DFT results

We ran DFT-r2SCAN on La2Ni3CuAs4 (space group P-4m2) and found that its bulk resistivity times mean free path along the axis where the product is largest is 34.9 ×10⁻¹⁶ Ω m².
We ran DFT-r2SCAN on Ni2MoSi3 (space group Pmc2_1) and found that its bulk resistivity times mean free path along the axis where the product is largest is 96.5 ×10⁻¹⁶ Ω m².
When Ca3Au8Sb3 (space group C2/m) is calculated with DFT-r2SCAN, the bulk resistivity times mean free path along the axis where the product is largest is 45.7 ×10⁻¹⁶ Ω m².
When AlPdLa4 (space group P2_1/m) is calculated with DFT-r2SCAN, the bulk resistivity times mean free path along the axis where the product is largest is 26.7 ×10⁻¹⁶ Ω m².
When Ga2Pt3Pd3 (space group Pmmm) is calculated with DFT-r2SCAN, the bulk resistivity times mean free path along the axis where the product is largest is 10.1 ×10⁻¹⁶ Ω m².
We ran DFT-r2SCAN on D1a Ni4Mo and found that its bulk resistivity times mean free path along the axis where the product is largest is 12.5 ×10⁻¹⁶ Ω m².
We ran DFT-r2SCAN on AgCr2S4 (space group C2/m) and found that its bulk resistivity times mean free path along the axis where the product is largest is 42.5 ×10⁻¹⁶ Ω m² and its spin polarization of the current is 66 %.
We ran DFT-r2SCAN on Pd12Y3La (space group P4/mmm) and found that its bulk resistivity times mean free path along the axis where the product is largest is 21.9 ×10⁻¹⁶ Ω m².
We ran DFT-r2SCAN on Y8GeAs4S3 (space group R-3m) and found that its bulk resistivity times mean free path along the axis where the product is largest is 27.6 ×10⁻¹⁶ Ω m².
When Pd12BaGe6 (space group R-3m) is calculated with DFT-r2SCAN, the bulk resistivity times mean free path along the axis where the product is largest is 23.4 ×10⁻¹⁶ Ω m².
We ran DFT-r2SCAN on Mg5Sc2Y (space group I4/mmm) and found that its bulk resistivity times mean free path along the axis where the product is largest is 24.0 ×10⁻¹⁶ Ω m² and its spin polarization of the current is 9 %.
When Bi3IrBa (space group Pmn2_1) is calculated with r²SCAN+rVV10, the bulk resistivity times mean free path along the axis where the product is largest is 36.1 ×10⁻¹⁶ Ω m².
We ran DFT-r2SCAN on GaMnTiC (space group P-3m1) and found that its bulk resistivity times mean free path along the axis where the product is largest is 99.8 ×10⁻¹⁶ Ω m².
When Y2AgSi (space group Amm2) is calculated with DFT-r2SCAN, the bulk resistivity times mean free path along the axis where the product is largest is 47.7 ×10⁻¹⁶ Ω m².
We ran r²SCAN+rVV10 on Bi3AsTe2 (space group C2/c) and found that its bulk resistivity times mean free path along the axis where the product is largest is 24.3 ×10⁻¹⁶ Ω m².
We ran DFT-r2SCAN on Co6LiP4 (space group P-6m2) and found that its bulk resistivity times mean free path along the axis where the product is largest is 36.2 ×10⁻¹⁶ Ω m².